First-principles data

According to DFT-PBE, a sheet of Mo2SSe3 (+2% uniaxial strain in its plane, at right angles to a shortest lattice vector, other dimensions held) (remark: doubtful) has an IP of 5.4 eV.
At the DFT-r2SCAN level, a sheet of W3MoS7Te (-2.4% biaxial strain in its plane) (remark: doubtful) shows an IP of 5.3 eV.